Calculated properties

1. As2Ga2In2PSb (No. 25), uniaxial strain ∥ [001]: -0.8%: PET-OMat-S (machine-learned potential) average volume per atom 27.3 Å^3/atom
2. HgPdO2 (Pmna): SevenNet-0 (machine-learned potential) average volume per atom 15.0 Å^3/atom